Nb2PdSe6 in C2/m, no. 12 by optPBE-vdW (remark: doubtful: it includes the strain energy of another functional's geometry) -> formation enthalpy -0.60 eV per atom
Ga2HgO2Se2 in P1, no. 1 by DFT-PBEsol (remark: doubtful) -> static relative permittivity 14.1
Na6Si2O7 in P2/c by GW (G0W0@r2SCAN) -> theoretical E_gap 6.11 eV
LuLaH2O2S2 in Pm, no. 6 by DFT-r2SCAN (remark: doubtful) -> mh* (harmonic average over directions) 0.590 m_0
Al12NiCo3Ta8 in R-3m, no. 166, under 7.5 GPa pressure by EAM (force field) (remark: doubtful: it relaxed to a cell whose proportions differ from the given one's by over 8%) -> volume per atom 15.1 Å3/atom
MgF2 (magnesium difluoride) in Cmce, no. 64 by DFT-r2SCAN -> effective mass of electrons 0.56 m_0
Cr4Al in I4/m by DFT-HSE06 -> incompressibility 242 GPa
ordered PbS0.5Se0.5, sheet by DFT (LDA) (remark: without LO-TO splitting) -> ω_max(Γ) 250 cm⁻¹
C2H8N4O3 in P21/c, no. 14, under 1.5 GPa pressure by r2SCAN+D3(BJ) -> wavenumber of the lowest-lying optical phonon at the Brillouin zone centre (negative if imaginary) 59.73 cm⁻¹
Al2AgNi6 in Fmmm, no. 69 by DFT-HSE06 (remark: doubtful: it relaxed to a cell whose proportions differ from the given one's by over 8%) -> volume per atom 11.8 Å3/atom
2H-WTe2 in P63/mmc, at 4 GPa by rev-vdW-DF2 -> E_onset (α = 10 μm⁻¹) 1.379 eV, reflectance at 589 nm 47.96 %, index of refraction at 589 nm 4.948, k (589 nm) 1.629, index of refraction at 193 nm 1.656, k (193 nm) 2.310
Mg4Pt2GaSn in P-6m2 by MACE-MPA-0 (machine-learned potential) -> wavenumber of the lowest-lying optical phonon at the Brillouin zone centre (negative if imaginary) 53.59 cm⁻¹